BaAl₂HfO₆ (P4/mmm) (at 7.5 gigapascals) was studied in optB86b-vdW, where its electron band mass equals 0.54 mₑ.
Within GGA-PBEsol, MgZn₂Te₃ (P4̄m2) is found to have an electron band mass of 0.11 mₑ.
La₃ScO₆ (P3m1) (lattice fixed to that of La₃YO₆) was studied in GGA-PBE, where its electron band mass equals 1.53 mₑ.
Within GGA-PBEsol, ordered Mg₀.₂Zn₀.₈O (I4̄m2) (at 2.5 gigapascals) is found to have an electron band mass of 0.19 mₑ.
Within GGA-PBE, K₂PtC₂ (P3̄m1) is found to have an electron band mass of 0.26 mₑ.
Within GGA-PBE, Li₂TiMoO₆ (R3) (biaxially strained by +3% in the (112̄0) plane, cell otherwise fixed) (remark: doubtful) is found to have an electron band mass of 2.79 mₑ.
HfZr₂TiO₈ (C2/m) was studied in GGA-PBE, where its electron band mass equals 1.12 mₑ.
Within GGA-PBE, LuAl3O6 (R3) (+2.25% biaxial strain in the (11-20) plane) is found to have an electron band mass of 0.35 mₑ.
CaMgAsBr (Pmm2) was studied in GGA-PBE, where its electron band mass equals 0.21 mₑ.
Within GGA-PBE, Hf2GeSiO8 (Pmmm) is found to have an electron band mass of 0.32 mₑ.
GeSi3O8 (C2) (+1.6% biaxial strain in the (001) plane) was studied in PBE+D3(BJ), where its electron band mass equals 0.59 mₑ.
Mn₃ZnSSe₃ (Pm) was studied in GGA-PBE (remark: doubtful), where its electron band mass equals 2.04 mₑ.
Within RPBE, Sc₂GaAlO₆ (P6̄m2) is found to have an electron band mass of 0.58 mₑ.
Si₂N₂O (disilicon dinitride oxide) (Imm2) was studied in GGA-PBEsol, where its electron band mass equals 0.50 mₑ.
Within r²SCAN, Li₂BiSbO₄ (Pmma) is found to have an electron band mass of 0.29 mₑ.
Within GGA-PBEsol, GaScNAs (P3m1) is found to have an electron band mass of 0.65 mₑ.
Within LDA, YSc₂N₃ (Cmcm) (-2.25% axial strain in the [010] direction) is found to have an electron band mass of 0.35 mₑ.
ordered Ga₁.₅Al₀.₅O₃ (Cm) (+2.4% axial strain in the [100] direction) was studied in GGA-PBEsol, where its electron band mass equals 0.27 mₑ.
Within PBE+D3(BJ), ScInSe₂Te (R3m) (remark: doubtful: the gap is so narrow that the bands may be inverted) is found to have an electron band mass of 0.41 mₑ.
RbSn₂P₃O₁₂ (R3̄) (+0.8% axial strain in the [0001] direction) was studied in r²SCAN, where its electron band mass equals 0.52 mₑ.
SiGe5N8 (Pm) (+1.6% biaxial strain in the (001) plane) was studied in r²SCAN, where its electron band mass equals 0.28 mₑ.
Within vdW-DF-cx, CaSn3O4 (Cm) is found to have an electron band mass of 0.69 mₑ.
Within r²SCAN+D4, ordered Mg₀.₅Zn₀.₅O (P3m1) (biaxially strained by -3% in the (101̄0) plane, cell otherwise fixed) is found to have an electron band mass of 0.35 mₑ.
Within GGA-PBE, cubic BaZrO3 (Pm-3m) (+1.5% shear strain between [001] and [110]) is found to have an electron band mass of 0.51 mₑ.